Relaxed structures from a DFT study of interstitial Ni at the Ga core of the 90° Shockley partial in GaP (F-43m)

They can include metastable forms and reference structures, such as a clean host or a free molecule. Learned potentials proposed many of the starting structures, and made any amorphous part.

The defect in the dipole's cell (Ga288NiP288), relaxed in r2SCAN:
577
Lattice="18.8726 -18.9398 0.0166 21.1277 18.9398 -0.0294 0 0 15.4207" pbc="T T T"
P 15.072 -13.01 0.01
Ga 17.306 -12.219 0.011
P 10.559 -9.854 0.021
P 17.278 -9.853 0.008
Ga 19.509 -9.069 0.006
P 19.548 -6.705 0.006
P 26.16 -6.718 0.002
Ga 28.376 -5.964 0.021
Ga 8.251 -5.885 0.021
Ga 15.106 -5.896 0.002
Ga 21.776 -5.913 0.003
P 28.44 -3.596 0.016
P 34.83 -3.647 -0.008
P 8.154 -3.53 0.026
P 21.904 -3.548 0.002
Ga 3.653 -2.754 0.013
Ga 17.514 -2.753 0.004
Ga 10.375 -2.717 0.017
P 17.847 -0.404 0.003
Ga 1.049 0.4 0.011
Ga 7.575 0.411 0.01
P 34.079 2.717 0.003
P 20.341 2.762 -0.003
P 13.814 2.88 -0.008
Ga 16.005 3.605 0
Ga 22.579 3.563 -0.006
Ga 36.305 3.567 -0.013
P 16.074 5.948 0.007
P 22.684 5.923 -0.002
P 29.432 5.867 0.034
Ga 18.278 6.721 -0.001
Ga 24.922 6.704 0.003
Ga 31.678 6.693 0
P 11.668 9.048 -0.01
P 18.295 9.074 0.003
P 24.953 9.069 -0.001
Ga 13.876 9.81 0.027
Ga 20.503 9.868 -0.005
Ga 27.187 9.862 0.011
P 20.461 12.229 -0.009
P 27.154 12.228 -0.004
Ga 16.046 12.944 -0.006
Ga 22.676 13.021 -0.012
P 22.563 15.382 -0.023
Ga 18.121 16.151 -0.022
P 3.296 -0.399 0.062
Ga 29.416 3.479 0.089
P 13.85 12.157 0.069
Ga 30.659 -2.894 0.224
Ga 13.386 0.577 0.229
P 31.262 -0.6 0.749
Ga 11.17 0.578 1.314
P 33.327 -0.599 1.641
P 11.788 -3.447 1.817
P 10.553 2.828 1.829
P 16.321 -16.168 1.934
Ga 18.54 -15.368 1.937
P 18.427 -13.01 1.935
P 25.039 -12.978 1.912
Ga 13.914 -12.249 1.94
Ga 20.646 -12.223 1.933
P 13.91 -9.863 1.935
P 20.614 -9.862 1.931
P 27.218 -9.86 1.916
Ga 16.157 -9.066 1.938
Ga 22.827 -9.068 1.931
Ga 29.439 -9.143 1.929
P 29.431 -6.807 1.936
P 16.199 -6.694 1.942
P 22.859 -6.71 1.93
P 9.449 -6.632 1.94
Ga 18.447 -5.912 1.936
Ga 25.075 -5.938 1.927
Ga 11.714 -5.828 1.885
P 25.171 -3.575 1.923
P 18.583 -3.548 1.942
Ga 33.749 -2.922 1.932
Ga 27.383 -2.823 1.937
Ga 14.141 -2.694 1.9
Ga 20.828 -2.747 1.927
P 27.71 -0.462 1.868
P 21.154 -0.393 1.908
Ga 23.415 0.408 1.858
Ga 37.751 0.413 1.891
P 4.068 2.764 1.919
P 17.045 2.76 1.928
P 23.701 2.761 1.911
Ga 32.838 3.438 1.931
Ga 25.98 3.525 1.919
Ga 6.237 3.615 1.888
Ga 19.258 3.557 1.927
Ga 12.717 3.666 1.898
P 32.793 5.842 1.919
P 19.361 5.918 1.927
P 26.056 5.899 1.925
P 12.765 5.994 1.925
Ga 8.367 6.74 1.874
Ga 14.979 6.714 1.934
Ga 21.58 6.717 1.926
P 21.612 9.08 1.925
P 28.334 9.067 1.939
Ga 17.186 9.843 1.932
Ga 23.837 9.874 1.925
P 17.146 12.198 1.931
P 23.807 12.24 1.92
Ga 19.343 13.002 1.92
Ga 26.036 13.047 1.925
P 19.23 15.362 1.906
Ga 21.422 16.17 1.902
P 21.102 18.531 1.902
Ga 9.439 -9.026 1.953
Ga 31.626 -6.058 2.039
P 4.815 -3.527 1.951
Ga 7.047 -2.68 1.981
P 14.644 -0.38 1.979
Ga 4.45 0.408 1.973
Ga 16.841 0.396 1.952
Ga 28.311 6.677 1.966
P 14.984 9.058 1.95
P 6.739 -0.321 2.076
P 30.491 2.657 2.067
P 31.587 -3.719 2.172
Ga 29.861 0.367 2.377
P 11.33 -0.351 3.539
Ga 26.605 0.386 3.747
Ga 34.297 0.389 3.714
Ga 26.117 -9.114 3.848
P 12.818 -6.636 3.843
Ga 24.123 -2.766 3.847
Ga 10.759 -2.641 3.783
P 24.399 -0.408 3.821
P 36.592 -0.413 3.758
Ga 1.069 0.405 3.836
P 34.049 2.739 3.837
P 13.746 2.763 3.815
P 7.281 2.889 3.833
Ga 15.953 3.543 3.85
Ga 22.592 3.559 3.843
Ga 36.298 3.555 3.824
Ga 9.479 3.658 3.77
P 22.697 5.926 3.848
P 9.466 5.997 3.795
Ga 11.672 6.741 3.85
Ga 24.936 6.716 3.85
P 24.976 9.091 3.849
P 20.453 12.216 3.847
P 27.218 12.293 3.846
Ga 22.666 13.012 3.844
P 22.545 15.371 3.833
Ga 18.119 16.17 3.824
P 19.647 -16.174 3.863
Ga 21.853 -15.377 3.866
P 15.068 -13.021 3.862
P 21.744 -13.02 3.86
Ga 17.303 -12.227 3.861
Ga 23.948 -12.228 3.854
P 10.56 -9.865 3.874
P 17.279 -9.862 3.861
P 23.908 -9.875 3.856
Ga 19.51 -9.075 3.858
Ga 12.795 -9.027 3.858
P 26.118 -6.773 3.855
P 19.55 -6.712 3.858
Ga 28.338 -6.091 3.863
Ga 15.084 -5.873 3.868
Ga 21.774 -5.915 3.855
Ga 8.336 -5.767 3.873
P 28.332 -3.77 3.851
P 21.899 -3.554 3.852
P 34.837 -3.621 3.876
P 15.185 -3.503 3.875
P 8.356 -3.354 3.872
Ga 3.626 -2.763 3.865
Ga 17.478 -2.738 3.865
P 3.296 -0.404 3.856
P 17.837 -0.39 3.914
Ga 13.539 0.385 3.893
Ga 20.09 0.404 3.865
P 27.077 2.716 3.872
P 20.352 2.762 3.851
P 16.046 5.904 3.86
P 29.427 5.86 3.919
Ga 18.257 6.693 3.854
Ga 31.679 6.68 3.856
P 11.664 9.077 3.857
P 18.283 9.052 3.856
Ga 13.884 9.801 3.885
Ga 20.492 9.855 3.852
Ga 27.217 9.905 3.858
P 13.867 12.138 3.926
Ga 16.046 12.96 3.865
Ga 29.401 3.472 3.985
Ga 30.447 -2.923 4.102
Ga 7.731 0.581 4.083
P 29.881 -0.614 4.645
Ga 9.948 0.578 5.164
P 27.807 -0.605 5.513
P 33.42 -0.465 5.69
Ga 37.725 0.403 5.697
P 10.52 2.824 5.681
Ga 12.723 3.572 5.749
Ga 8.372 6.731 5.739
P 21.112 18.541 5.728
P 16.299 -16.176 5.784
Ga 18.526 -15.379 5.788
P 18.419 -13.018 5.791
P 25.039 -12.98 5.793
Ga 13.948 -12.212 5.791
Ga 20.639 -12.231 5.788
P 20.607 -9.87 5.788
P 27.22 -9.863 5.776
P 13.927 -9.84 5.782
Ga 16.17 -9.058 5.787
Ga 22.82 -9.077 5.78
Ga 29.435 -9.122 5.802
Ga 9.44 -9.027 5.801
P 29.43 -6.784 5.811
P 16.21 -6.693 5.783
P 22.847 -6.721 5.784
P 9.449 -6.632 5.798
Ga 25.063 -5.963 5.783
Ga 18.454 -5.912 5.785
Ga 11.708 -5.816 5.786
P 4.796 -3.553 5.783
P 18.586 -3.552 5.781
P 25.139 -3.609 5.781
P 11.763 -3.425 5.788
Ga 27.347 -2.914 5.761
Ga 20.832 -2.751 5.78
Ga 33.731 -2.831 5.789
Ga 7.016 -2.696 5.778
Ga 14.088 -2.676 5.825
P 6.479 -0.381 5.841
P 21.163 -0.399 5.786
Ga 4.29 0.399 5.814
Ga 16.692 0.403 5.836
Ga 23.391 0.418 5.766
P 4.064 2.767 5.78
P 17.025 2.757 5.784
P 23.685 2.77 5.779
Ga 19.252 3.546 5.776
Ga 32.92 3.545 5.804
Ga 6.244 3.611 5.782
Ga 25.948 3.553 5.774
P 12.752 5.929 5.764
P 19.357 5.911 5.78
P 26.045 5.919 5.785
P 32.843 5.911 5.781
Ga 14.962 6.691 5.789
Ga 21.579 6.707 5.776
Ga 28.297 6.703 5.82
P 14.978 9.04 5.809
P 21.61 9.071 5.777
P 28.33 9.084 5.793
Ga 17.183 9.827 5.783
Ga 23.836 9.862 5.776
P 17.151 12.18 5.782
P 23.8 12.226 5.769
Ga 19.342 13.006 5.772
Ga 26.027 13.029 5.768
P 19.226 15.37 5.757
Ga 21.42 16.177 5.757
Ga 31.635 -6.047 5.865
P 31.604 -3.704 5.95
P 14.399 -0.326 5.947
P 30.686 2.704 5.927
Ga 31.284 0.409 6.231
P 9.791 -0.37 7.374
Ga 10.399 -2.662 7.619
P 24.553 -0.406 7.631
Ga 26.856 0.39 7.583
Ga 34.533 0.375 7.571
Ga 9.495 3.624 7.628
P 19.637 -16.175 7.718
Ga 21.843 -15.377 7.718
P 15.072 -13.011 7.722
P 21.747 -13.014 7.716
Ga 17.306 -12.22 7.721
Ga 23.943 -12.187 7.706
P 10.56 -9.856 7.731
P 17.278 -9.855 7.718
P 23.92 -9.837 7.709
Ga 19.509 -9.07 7.716
Ga 26.137 -9.073 7.702
Ga 12.803 -9.046 7.713
P 12.842 -6.668 7.695
P 19.549 -6.706 7.716
P 26.16 -6.718 7.712
Ga 28.376 -5.965 7.731
Ga 8.263 -5.875 7.725
Ga 15.103 -5.897 7.714
Ga 21.776 -5.914 7.712
P 28.441 -3.596 7.726
P 34.83 -3.647 7.703
P 8.172 -3.514 7.718
P 15.23 -3.537 7.711
P 21.907 -3.548 7.708
Ga 3.645 -2.755 7.718
Ga 17.502 -2.754 7.712
Ga 24.134 -2.754 7.702
P 17.845 -0.405 7.713
P 36.737 -0.421 7.657
Ga 1.044 0.4 7.72
Ga 7.586 0.394 7.746
Ga 20.073 0.405 7.695
P 27.114 2.736 7.676
P 34.078 2.716 7.714
P 7.331 2.778 7.69
P 20.34 2.761 7.707
P 13.811 2.885 7.705
Ga 16.005 3.605 7.712
Ga 22.579 3.564 7.704
Ga 36.305 3.567 7.698
P 16.073 5.948 7.717
P 22.684 5.924 7.708
P 29.432 5.867 7.744
P 9.462 5.967 7.661
Ga 11.673 6.708 7.689
Ga 18.278 6.72 7.709
Ga 24.924 6.706 7.713
Ga 31.678 6.692 7.71
P 11.668 9.048 7.7
P 18.294 9.073 7.713
P 24.955 9.072 7.709
Ga 13.876 9.809 7.737
Ga 20.503 9.867 7.705
Ga 27.191 9.867 7.72
P 20.46 12.228 7.7
P 27.162 12.236 7.703
Ga 16.046 12.943 7.704
Ga 22.674 13.02 7.697
P 22.557 15.381 7.685
Ga 18.12 16.15 7.689
P 3.289 -0.4 7.769
Ga 29.417 3.478 7.799
P 13.85 12.157 7.779
Ga 30.66 -2.894 7.935
Ga 13.401 0.584 7.949
P 31.262 -0.6 8.459
Ga 11.169 0.579 9.005
P 33.327 -0.599 9.352
P 11.769 -3.416 9.503
P 10.55 2.825 9.542
P 16.321 -16.168 9.644
Ga 18.54 -15.368 9.647
P 18.427 -13.011 9.645
P 25.037 -12.975 9.619
Ga 20.646 -12.223 9.643
P 13.911 -9.862 9.646
P 20.614 -9.863 9.641
P 27.217 -9.859 9.625
Ga 16.157 -9.067 9.648
Ga 22.827 -9.068 9.639
Ga 29.439 -9.143 9.639
P 29.431 -6.807 9.646
P 22.859 -6.71 9.639
P 9.449 -6.632 9.647
Ga 18.448 -5.913 9.645
Ga 25.075 -5.938 9.637
Ga 11.71 -5.807 9.591
P 25.171 -3.575 9.632
P 18.59 -3.549 9.642
Ga 33.749 -2.922 9.643
Ga 27.384 -2.823 9.647
Ga 14.133 -2.689 9.623
Ga 20.833 -2.747 9.632
P 27.71 -0.462 9.578
P 21.155 -0.393 9.617
Ga 23.416 0.408 9.567
Ga 37.75 0.413 9.602
P 4.066 2.764 9.627
P 17.047 2.762 9.638
P 23.702 2.761 9.621
Ga 32.838 3.439 9.642
Ga 25.98 3.525 9.629
Ga 6.233 3.618 9.59
Ga 19.26 3.557 9.638
Ga 12.714 3.667 9.612
P 32.793 5.842 9.63
P 19.362 5.918 9.637
P 26.056 5.899 9.635
P 12.763 5.995 9.636
Ga 8.366 6.742 9.582
Ga 14.979 6.714 9.644
Ga 21.58 6.716 9.637
P 21.611 9.08 9.635
P 28.334 9.067 9.648
Ga 17.186 9.843 9.642
Ga 23.836 9.873 9.635
P 17.146 12.198 9.642
P 23.805 12.238 9.628
Ga 19.343 13.002 9.63
Ga 26.033 13.043 9.631
P 19.229 15.362 9.617
Ga 21.422 16.169 9.613
P 21.101 18.531 9.612
Ga 13.914 -12.248 9.651
Ga 9.44 -9.026 9.662
P 16.2 -6.696 9.651
Ga 31.626 -6.058 9.75
P 4.807 -3.532 9.652
Ga 7.036 -2.692 9.675
P 14.649 -0.377 9.694
Ga 4.436 0.407 9.68
Ga 16.846 0.398 9.664
Ga 28.311 6.677 9.675
P 14.984 9.058 9.66
P 6.718 -0.333 9.788
P 30.491 2.657 9.777
P 31.587 -3.719 9.883
Ga 29.861 0.367 10.088
P 11.344 -0.356 11.267
Ga 34.297 0.389 11.425
Ga 10.695 -2.694 11.46
P 24.399 -0.407 11.531
P 36.592 -0.413 11.469
Ga 1.066 0.404 11.547
Ga 26.605 0.386 11.457
P 34.049 2.739 11.548
P 13.752 2.773 11.526
P 7.271 2.908 11.541
Ga 36.299 3.555 11.535
Ga 9.474 3.667 11.48
P 9.465 6.003 11.505
P 22.548 15.371 11.543
Ga 18.12 16.17 11.535
P 19.646 -16.174 11.573
Ga 21.852 -15.377 11.575
P 15.068 -13.021 11.573
P 21.744 -13.02 11.57
Ga 17.303 -12.227 11.571
Ga 23.947 -12.225 11.562
P 10.561 -9.861 11.584
P 17.279 -9.863 11.571
P 23.907 -9.873 11.565
Ga 19.51 -9.075 11.569
Ga 26.117 -9.113 11.558
Ga 12.795 -9.016 11.566
P 26.118 -6.772 11.565
P 19.551 -6.712 11.568
P 12.813 -6.621 11.552
Ga 28.337 -6.091 11.573
Ga 15.087 -5.87 11.576
Ga 21.775 -5.915 11.565
Ga 8.317 -5.791 11.575
P 28.331 -3.769 11.562
P 21.9 -3.554 11.56
P 34.837 -3.621 11.587
P 15.219 -3.503 11.569
P 8.319 -3.39 11.565
Ga 3.63 -2.765 11.576
Ga 24.124 -2.766 11.556
Ga 17.498 -2.737 11.565
P 3.292 -0.406 11.567
P 17.843 -0.388 11.624
Ga 13.545 0.399 11.604
Ga 20.094 0.405 11.575
P 27.077 2.717 11.582
P 20.354 2.763 11.561
Ga 15.959 3.549 11.561
Ga 22.593 3.559 11.553
P 16.048 5.909 11.57
P 22.696 5.924 11.559
P 29.427 5.862 11.629
Ga 11.672 6.743 11.56
Ga 18.259 6.696 11.564
Ga 24.935 6.713 11.56
Ga 31.679 6.683 11.566
P 11.664 9.079 11.567
P 18.284 9.054 11.566
P 24.972 9.086 11.559
Ga 13.884 9.801 11.596
Ga 20.493 9.856 11.563
Ga 27.211 9.896 11.568
P 13.867 12.138 11.636
P 20.453 12.217 11.557
P 27.204 12.28 11.555
Ga 16.046 12.96 11.576
Ga 22.666 13.011 11.554
Ga 29.402 3.473 11.695
Ga 30.446 -2.923 11.813
Ga 7.693 0.599 11.772
P 29.88 -0.614 12.356
Ga 9.897 0.644 12.81
P 27.806 -0.605 13.223
P 33.42 -0.465 13.401
Ga 37.726 0.403 13.409
P 10.521 2.839 13.395
P 21.113 18.541 13.441
P 16.299 -16.176 13.494
Ga 18.527 -15.379 13.499
P 18.419 -13.018 13.501
P 25.036 -12.971 13.503
Ga 13.948 -12.21 13.5
Ga 20.64 -12.231 13.5
P 20.606 -9.869 13.499
P 27.22 -9.861 13.487
P 13.927 -9.837 13.49
Ga 16.17 -9.057 13.497
Ga 22.82 -9.077 13.492
Ga 29.435 -9.121 13.513
Ga 9.44 -9.027 13.511
P 29.43 -6.783 13.521
P 16.211 -6.693 13.492
P 22.847 -6.721 13.495
P 9.437 -6.631 13.508
Ga 25.063 -5.963 13.493
Ga 18.456 -5.911 13.495
Ga 11.691 -5.813 13.501
P 4.802 -3.555 13.496
P 18.593 -3.551 13.49
P 25.137 -3.609 13.492
P 11.843 -3.427 13.47
Ga 27.346 -2.914 13.472
Ga 20.836 -2.751 13.491
Ga 33.73 -2.831 13.499
Ga 7.027 -2.703 13.49
Ga 14.135 -2.684 13.514
Ni 10.895 -1.418 13.531
P 6.479 -0.387 13.538
P 21.164 -0.399 13.497
Ga 4.288 0.397 13.524
Ga 16.696 0.407 13.546
Ga 23.392 0.418 13.477
P 4.061 2.767 13.49
P 17.031 2.76 13.494
P 23.685 2.77 13.489
Ga 19.255 3.548 13.486
Ga 32.92 3.546 13.514
Ga 6.235 3.623 13.493
Ga 12.73 3.576 13.46
Ga 25.948 3.553 13.484
P 12.752 5.932 13.475
P 19.358 5.912 13.491
P 26.045 5.918 13.495
P 32.843 5.913 13.492
Ga 8.371 6.733 13.451
Ga 14.963 6.693 13.5
Ga 21.579 6.707 13.486
Ga 28.297 6.702 13.531
P 14.978 9.042 13.52
P 21.609 9.071 13.488
P 28.329 9.083 13.504
Ga 17.184 9.828 13.494
Ga 23.835 9.861 13.487
P 17.152 12.181 13.492
P 23.798 12.225 13.48
Ga 19.343 13.007 13.483
Ga 26.024 13.026 13.48
P 19.229 15.371 13.467
Ga 21.424 16.177 13.469
Ga 31.635 -6.047 13.576
P 30.686 2.705 13.637
P 31.604 -3.704 13.66
P 14.409 -0.327 13.653
Ga 31.284 0.41 13.941
P 9.771 -0.389 15.153
P 24.552 -0.406 15.343
Ga 26.855 0.39 15.294
Ga 34.533 0.375 15.281
Ga 9.49 3.625 15.341
P 19.638 -16.175 15.429
Ga 21.844 -15.377 15.43
P 21.748 -13.014 15.427
Ga 23.943 -12.187 15.421
P 23.92 -9.837 15.421
Ga 26.137 -9.073 15.413
Ga 12.804 -9.045 15.422
P 12.843 -6.668 15.402
P 15.249 -3.538 15.418
Ga 24.133 -2.754 15.415
P 36.736 -0.421 15.368
Ga 20.074 0.406 15.407
P 27.114 2.736 15.387
P 7.323 2.79 15.397
P 9.461 5.968 15.372
Ga 11.673 6.709 15.4
